Computed values

- hexagonal BaGeO$_3$ (space group P6$_3$/mmc): r2SCAN average volume per atom 14 A^3/atom
- CaSnGeO5 (space group C2/c): r2SCAN average volume per atom 13 A^3/atom
- trigonal ordered Ga$_{0.5}$Al$_{0.5}$N (space group P3m1): r2SCAN average volume per atom 11 A^3/atom
- MgSnO3 (space group R3c): HSE06 average volume per atom 11 A^3/atom
- orthorhombic SrBiO$_2$Cl (space group Cmcm): r2SCAN+rVV10 average volume per atom 20 A^3/atom
- orthorhombic HoPtGa (space group Pnma): r2SCAN average volume per atom 19 A^3/atom
- rhombohedral YGaTe$_2$ (space group R$\bar{3}$m): r2SCAN+rVV10 average volume per atom 31 A^3/atom
- orthorhombic ZrOsSi (space group Pnma): r2SCAN average volume per atom 16 A^3/atom
- Rb2HgSnSe4 (space group I-42m): r2SCAN average volume per atom 31 A^3/atom
- trigonal GeSiTe$_3$ (space group P$\bar{3}$1m): r2SCAN+rVV10 average volume per atom 29 A^3/atom
- orthorhombic YRhGe$_2$ (space group Cmcm): r2SCAN average volume per atom 19 A^3/atom
- PaAs (space group Fm-3m): r2SCAN average volume per atom 24 A^3/atom
- orthorhombic CdIn$_2$GeN$_4$ (space group Pmn2$_1$): r2SCAN average volume per atom 14 A^3/atom
- orthorhombic Mg$_2$MnPd$_5$ (space group Pbam): r2SCAN average volume per atom 15 A^3/atom
- La2Ni2O5 (space group C2/c): r2SCAN+U average volume per atom 13 A^3/atom
- monoclinic Ba$_3$MoO$_6$ (space group P2$_1$/c): r2SCAN average volume per atom 17 A^3/atom